We ran r2SCAN on the (111) facet of Rh<sub>2</sub>ZnGe (Fm-3m) (terminated by a half-occupied layer of Zn over Rh) and found that its out-of-plane displacement of outer zinc atoms (positive away from the slab centre) is -0.10 angstrom.